Simulation summary

Formula; Space group; Case; Functional; Remark; Result
amorphous In-Ga oxide (In:Ga = 2:1); -; "O atom (bonded to 2 In and 2 Ga; 2.60 Å from the defect) at an O vacancy holding one H (charge -1; as H on metal; the missing O was bonded to 3 In and 1 Ga; nearest metals In at 1.9 Å, Ga at 2.1 Å, In at 2.1 Å, In at 2.6 Å and In at 3.3 Å)"; r²SCAN; "such values missed their lab check; a learned potential made the glass; the structure isn't a minimum in HSE06; it may ionize in a larger cell; metals trap two of the electrons, and in HSE06 such forms are almost never as stable as charge +1"; "quadrupole coupling C_Q of ¹⁷O -3.49 MHz; field-gradient asymmetry η 0.25"
ligand-exchange pathway from ReCl5 + BH3 to ReHCl4 + BH2Cl in the gas phase; -; -; transition-state theory with Eckart tunneling on ωB97M-V//ωB97X-D3(BJ) (ωB97X-V for some structures); "not checked against measurements; overstated, as the saddle lies below the reactants; strong spin-orbit coupling is left out"; "log10 of the rate constant in cm³ molecule⁻¹ s⁻¹ (100 °C, high-pressure limit) -11.5; log10 of the rate constant in cm³ molecule⁻¹ s⁻¹ (200 °C, high-pressure limit) -11.6; log10 of the rate constant in cm³ molecule⁻¹ s⁻¹ (300 °C, high-pressure limit) -11.6; log10 of the rate constant in cm³ molecule⁻¹ s⁻¹ (400 °C, high-pressure limit) -11.6"
otherwise Cl-passivated Ge(001)-2×1 surface; -; reaction I* + H* → HI(g) (recombinative desorption) at the two atoms of one dimer (Ge-I and Ge-H), A = 2.56 nm² per surface cell; r2SCAN+rVV10; not checked against measurements; reaction energy (to the separated products) 2.29 eV
sixfold-coordinated site on GaF3(01-12); -; reaction Ga* + 3 F* + Si(CH3)3(OCH3)(g) → Ga vacancy + GaF2(OCH3)(g) + SiF(CH3)3(g) at a top Ga atom (originally bonded to 6 F), surface area of 2.01 nm² per cell; HSE06-D3(BJ)//r2SCAN+rVV10; r2SCAN+rVV10 missed its lab check on which materials etch; overall reaction energy per atom removed 3.80 eV
gas-phase dissociative ionization e⁻ + NbCl5(OMe2) → NbCl4(OMe2) + Cl⁺ + 2 e⁻; -; -; PBE0-D3(BJ)//ωB97X-D3(BJ); not checked against measurements; thermochemical threshold energy at 0 K 15.81 eV
H-passivated GaN(0001); -; neutral Y atom on Ga's site, 3/4 ML H, 1.05 nm² supercell; RPBE//r2SCAN+rVV10; "r2SCAN+rVV10 missed its lab check; includes a rearrangement of the surface"; "segregation energy from the fifth atomic layer to the top atomic layer (a covered site) (negative if favourable) 0.24 eV; segregation energy from the fifth atomic layer to the top atomic layer (a threefold site) (negative if favourable) -1.29 eV; segregation energy from the fifth atomic layer to the third atomic layer (negative if favourable) -0.05 eV"
Be+Sn co-substituted rocksalt AlN (cation-site fractions: 12.5% Be, 12.5% Sn); -; stress-free, Al36Be6Sn6N48 SQS supercell, one configuration; r2SCAN+rVV10; -; "effective coordination number of N 5.2; mean bond length of N 2.005 Å"
amorphous In-Ga-Zn-O (In:Ga:Zn = 5:1:6); -; "Zn atom (neighbours O at 1.92, 1.94, 1.96 and 2.10 Å; nearest metal Zn at 3.05 Å; 1.87 Å from the defect) at an O vacancy (charge +2; the missing O was bonded to 1 In, 1 Ga and 2 Zn; nearest metals Zn at 1.9 Å, Zn at 2.2 Å, Ga at 2.4 Å, In at 2.6 Å and Zn at 3.1 Å)"; HSE06 ΔSCF on r2SCAN geometries; "not checked against measurements; a learned potential made the glass; without the cell's charged background, about 0.2 eV higher per unit of positive charge"; core-level Zn 2p binding-energy shift (relative to its element's mean in the defect-free film) 0.38 eV
bare InP(110); -; "etch step (*F)(*P)(*PF)2InF2 → the surface without it + InF3(g) (InF3 leaving; once the site has reacted with 3 F2), 1.47 nm² cell"; ωB97M-V//r2SCAN+rVV10; "not checked against measurements; other bonds change too"; "reaction energy (to the separated products) 2.49 eV; desorption energy of the gaseous product 2.09 eV"
gaseous BCpMe2; -; name: (cyclopentadienyl)dimethylborane; ωB97X-D3(BJ); -; "shortest B-C distance (center to ligand) 1.570 Å; longest B-C distance (center to ligand) 3.303 Å; C-B-C angle 121 degrees; smallest C-B-Cp angle 97 degrees; largest C-B-Cp angle 140 degrees"
wurtzite GaN; P63mc; Fe on Ga's site next to interstitial N, charge -1, spin 3/2, about Cs symmetry, nucleus: Ga with 4 N at 1.92 to 1.96 Å, 3.06 Å from the atom with the most spin, mean of 2 alike; r2SCAN on HSE06 geometries; "the isotropic part lacks core polarization; in a test radical the isotropic part was over 25% off the all-electron value"; "isotropic ⁶⁹Ga hyperfine coupling a 8.90 MHz; axial ⁶⁹Ga hyperfine coupling b (A∥ = a + 2b) 0.87 MHz"
amorphous In-Ga-Zn-O (In:Ga:Zn = 10:1:1); -; O atom (bonded to 4 In at 2.09 to 2.35 Å), defect-free, melt-quenched sample 5; r²SCAN; "such values missed their lab check; a learned potential made the glass"; "quadrupole coupling C_Q of ¹⁷O 2.86 MHz; field-gradient asymmetry η 0.63"
fluorinated monoclinic HfO2(-111), with 18.3 F per nm²; -; "surface F atom (bonded to Hf; 0.5 Å below the adsorbate-free surface's top heavy atom) beside intact adsorbed MoF6, coverage 0.76 per nm²"; r2SCAN+rVV10; "the surface is metastable, as it has a lower form; a bond of the surface opens"; bond length F-Hf 1.92 Å
hydroxyl-covered (0001) face of alpha-Al2O3 bearing 15.3 bridged OH groups per square nanometre; -; "C atom (in a molecule with no bond to the surface; bonded to 3 H and C; one of 6 alike) of intact adsorbed Ir(acac)3, θ = 0.73 nm⁻²"; r2SCAN+rVV10; -; "shortest bond length C-H 1.09 Å; longest bond length C-H 1.10 Å; bond length C-C 1.50 Å; height above the adsorbate-free surface's top heavy atom 3.0 Å"
clean (2×2)-reconstructed InN(0001) with indium adatoms; -; neutral B atom on In's site, A = 1.30 nm² per surface cell; RPBE//r2SCAN+rVV10; "r2SCAN+rVV10 missed its lab check; its electronic state is in doubt"; segregation energy from the fifth atomic layer to the third atomic layer (negative if favourable) -0.40 eV
4H-SiC; -; S_{C}-F_{i}, 4H polytype, charge 0, spin 1/2, on the hexagonal site of C, about Cs symmetry, nucleus: Si with 3 C at 1.84 to 1.85 Å and 1 S at 2.16 Å, with the most spin; PBEsol on HSE06 geometries; "probably depends on the cell's size; a mean over unlike nuclei or directions; the isotropic part lacks core polarization"; "isotropic ²⁹Si hyperfine coupling a -30.6 MHz; axial ²⁹Si hyperfine coupling b (A∥ = a + 2b) -16.0 MHz"
amorphous In-Ga-Zn-O (In:Ga:Zn = 3:1:1); -; In atom (bonded to 5 O at 2.07 to 2.18 Å), defect-free, melt-quenched sample 6; r²SCAN; "such values missed their lab check, which had only other elements; a learned potential made the glass"; "quadrupole coupling C_Q of ¹¹⁵In 114 MHz; field-gradient asymmetry η 0.48"
non-crystalline InGaZnO4; -; O atom (of those within 4 Å) whose 1s level changes most at interstitial H (charge -1); LAK on r2SCAN geometries; "such values missed their lab check; a learned potential made the glass; some sites aren't minima in HSE06; some sites include a lasting rearrangement of the glass; most sites probably have a lower form"; "size of the quadrupole coupling C_Q of ¹⁷O (mean over the 4 sites where it's bonded to 1 In and 2 Ga) 4.63 MHz; size of the quadrupole coupling C_Q of ¹⁷O (mean over the 5 sites where it's bonded to 1 In, 1 Ga and 1 Zn) 4.15 MHz"
hexagonal MoP; P-6m2, hexagonal; bismuth diffusing by the vacancy mechanism, on the P sublattice, in a pair with one P vacancy; RPBE on r2SCAN geometries; "not checked against measurements; activation energies built on it missed their lab check"; "migration barrier (within the (001) plane) 2.43 eV; upper bound on the migration barrier (in all three dimensions) 3.41 eV; top of the highest hop in which the guest moves (above the lowest guest-vacancy pair) 2.43 eV"
cubic Ta; Im-3m, cubic; Ga_Ta at the 1/2⟨111⟩ screw dislocation, Burgers vector b = 1/2⟨111⟩, ξ = ⟨111⟩, linear defect density of 1 per 8.5 Å; r2SCAN on PBEsol geometries; this method missed its lab check; binding energy to the dislocation (positive if they attract) 0.35 eV
ordered Hf0.5Zr0.5O2; Pc, monoclinic; Ta_{Hf}-V_{O}, polar orthorhombic phase, Hf and Zr in alternate (001) planes, charge +3, on the O site with 2 Hf at 2.13 to 2.25 Å and 2 Zr at 2.13 to 2.26 Å, atom: O with 1 Ta at 1.90 Å, 1 Hf at 2.28 Å and 1 Zr at 2.28 Å, 1.9 Å from the defect; r2SCAN ΔSCF; such values missed their lab check; "core-level O 1s binding-energy shift (relative to the same site in the perfect crystal) 1.06 eV; core-level O 1s binding-energy shift (relative to the mean over O's sites in the perfect crystal) 0.84 eV; initial-state part of the O 1s shift (relative to the same site in the perfect crystal) 1.21 eV; final-state (screening) part of the O 1s shift (relative to the same site in the perfect crystal) -0.15 eV"
CdF2 bulk; Fm-3m; etch reaction CdF2(s) + CH3OH(g) → CdF(OCH3)(g) + HF(g); RPBE//r2SCAN+rVV10; only r2SCAN+rVV10 has a lab check's verdict; overall reaction energy per atom removed 1.92 eV
aqueous cleavage of the Zn-O bond of Zn(OH)(H2O)2-OIn(OH)2(H2O) (a cluster model of an oxide of In, Ga, Zn or Sn, such as IGZO or ITO) by HF with H3O⁺; -; 3 additional explicit water molecules, 1 M pre-associated etchant, alternative to the lowest pathway found, incoming group binds to the metal first; PBE0-D3(BJ)/SMD//B3LYP-D4; "this method missed its lab check; the metal has fewer neighbors than in many solids, so may react far more easily than its film; the metal may hold too few waters; ωB97M-V's barriers on metals are below measured ones; forms with a further bridge, which can be much lower, were left out"; Gibbs energy barrier at 25 °C (largest rise from the reactants or any minimum reached first) 20.0 kJ/mol
Si(OH)2F–OSiH3 + H2O (aqueous Si–O cleavage, SiO2 cluster model); -; in neat water with 6 additional explicit waters, associative route; ωB97M-V/SMD//B3LYP-D4; "this method missed its lab check; in ωB97M-V/SMD it lies below a neighboring minimum, so is no barrier from that side"; "Gibbs energy of the second transition state relative to the separated reactants (H transfer, 25 °C) 39.1 kJ/mol; Gibbs energy of the third transition state relative to the separated reactants (H transfer, 25 °C) 46.5 kJ/mol; Gibbs energy of the fourth transition state relative to the separated reactants (Si-O breaks, 25 °C) 45.5 kJ/mol"